- monoclinic hafnium dioxide, H interstitial neighboring a C dopant on an O site, oxygen site having 3 hafnium neighbours, mean distance 2.08 Å, excess of spin-up over spin-down worth 0 μB at charge +3 and 1 μB at charge +2, charge +3 relaxed to a metastable form: r2SCAN meta-GGA (remark: it has rearranged away from the named sites; one charge is never the lowest (negative U); the carrier changes its orbital on the way; one vibration describes it poorly; from an extrapolated curve; such barriers missed their lab check, and real ones can be far lower) classical capture barrier from the configuration-coordinate curves (electron capture at charge +3) 0.06 eV